DFT results

| Compound | Space group | Case | Method | Remark | Result |
|---|---|---|---|---|---|
| solid Er2(OtBu)2(C5H5)4 | - | molecular crystal, space group P21/c, 2 formula units per primitive cell | r2SCAN+rVV10//rev-vdW-DF2 | the same calculation in rev-vdW-DF2 missed its lab check on differences between like compounds; melting and decomposition are ignored; a very soft mode may overstate the entropy and pressure | log10 of the vapor pressure in Pa (25 °C) -13.1; log10 of the vapor pressure in Pa (225 °C) -0.3; log10 of the vapor pressure in Pa (275 °C) 1.4; log10 of the vapor pressure in Pa (325 °C) 2.8; sublimation temperature at a vapor pressure of 1 Torr 572 K |
| SiH3(CH3) + HF → SiH2F(CH3) + H2 (in water) | - | undissociated species, c = 1 mol/L, pure H2O as implicit solvent only | ωB97M-V/C-PCM//B3LYP-D4 | checked against only a few measurements | Gibbs energy of reaction at 25 °C -106.3 kJ/mol |
| surface step Ir(CF3C(O)CC(CF3)O)(CO)2* → Ir(CO)2* + CF3C(O)CC(CF3)O* on the Ir(100) surface | - | - | harmonic transition-state theory on optB88-vdW//rev-vdW-DF2 | the same calculation in rev-vdW-DF2 missed its lab check on barriers | log10 of the forward rate constant in s⁻¹ (200 °C) 11.2; log10 of the forward rate constant in s⁻¹ (300 °C) 11.5; log10 of the forward rate constant in s⁻¹ (400 °C) 11.8; log10 of the backward rate constant in s⁻¹ (300 °C, per site at unit coverages) 6.8 |
| CoSi | P2_13 | Cl(i) diffusion, P_HCl = P_H2 = 1 bar, hypothetical dilute solution with compound formation suppressed | r2SCAN + harmonic transition-state theory | not checked against measurements; the small cell strains the interstitial, raising its energy; the small cell strains the saddle, raising its energy; one saddle of the network is mostly a move of host atoms, with an assumed prefactor; an unconverged hop may be higher; a lower path may have been missed | log10 of the permeability in atoms/(m s) (100 °C) -126.5; log10 of the permeability in atoms/(m s) (400 °C) -63.0; log10 of the permeability in atoms/(m s) (800 °C) -33.5 |
| hcp Ru (11-22)[1-100] symmetric tilt grain boundary containing Nb | - | area per solute atom of 0.95 nm² | RPBE | only its sign in r2SCAN was checked against measurements | Rice-Wang change in the work of separation per solute atom (negative if embrittling) (solute at its most stable site on either fracture surface) 0.01 eV |
| Al2Au | Fm-3m | solute La atoms, chemical-potential range limited by precipitation of the pure elements or by vacancies forming spontaneously, without other compounds as competing phases | optB86b-vdW on r2SCAN geometries | the same calculation in r2SCAN missed its lab check; this route is in doubt | equilibrium activation energy of diffusion by Al vacancies, from its most stable site (Au-rich) 0.55 eV; equilibrium activation energy of diffusion by Al vacancies, from its most stable site (Al-rich) 1.21 eV |
| clean Cu2O(111) surface | - | C atom (bonded to 3 H and C) of intact adsorbed EtSH, 0.81 nm⁻² coverage | PBEsol ΔSCF on r2SCAN+rVV10 geometries | not checked against measurements; another termination may be more stable; the surface is metastable, as it has a lower form | core-level C 1s binding-energy shift (relative to C bonded to 3 H and C in gaseous EtSH) -0.53 eV |
| AlN | - | substitutional iridium impurity at the aluminum site (IrAl), charge -2, spin 1, about C3v symmetry, nucleus: Ir with 4 N at 2.03 to 2.25 Å, part of the defect and with the most spin | HSE06 | transition-metal guests' couplings missed their lab check; much of the isotropic part may be the PAW potential's error; the PAW potential made test molecules' isotropic parts too large; the orbital term is left out, and may be large; the isotropic part lacks core polarization; in a test radical the isotropic part was over 25% off the all-electron value | isotropic ¹⁹³Ir hyperfine coupling a -45.3 MHz |